Task: estimate the rev-vdW-DF2 result for C$_2$H$_4$ on the Si-terminated PtSi(011) surface (axes b < a < c) with a precoverage of 15.8 Si per nm² (cell cross-section 1.58 nm^2) (remark: the surface itself rearranges; the layer rearranges into a higher form than its reference, and a lower one may exist; the search may have missed a lower arrangement of the layer).
Answer: minimum bond length from adsorbed-species carbon to surface silicon 1.91 Å, carbon–hydrogen bond length in the adsorbate 1.10 Å and d(C–C) in the adsorbate 1.55 Å

Q: What does rev-vdW-DF2 give for CH3CC adsorbed on Ru/Si-terminated CsCl-type RuSi(110) precovered with 14.4 Si per nm² (0.97 nm² cell)?
A: The minimum bond length from adsorbed-species carbon to surface silicon is 1.84 Å, the longest C-C bond length in the adsorbate is 1.53 Å and the carbon–hydrogen bond length in the adsorbate is 1.10 Å.